Simulation summary

## Al2 S4 Te1 in C2/m, sheared by +1.5% between the [010] and [100] axes
HSE06+D3 results
theoretical minimum direct band gap: 2.654 eV
m_h* (harmonic average over directions): 0.964 m_0
strain energy: 0.058 meV atom⁻¹
shear stress: 0.045 GPa

## Ge1 N4 Sn1 Zn2 in Pmn2₁, +0.75% biaxial strain parallel to (010)
DD-r2SCANH results
theoretical minimum direct band gap: 1.950 eV

## Ca4Sn2S3O5 in Pm, -0.5% biaxial strain in the (001) plane
DFT-HSE06 results
theoretical minimum direct band gap: 1.915 eV
strain energy: 0.512 meV atom⁻¹
mean in-plane stress σ_∥ (positive = tensile): -0.794 GPa

## SiN2 in Pa-3, +2.4% uniaxial strain along [001], other dimensions held
HSE12 results
theoretical minimum direct band gap: 7.681 eV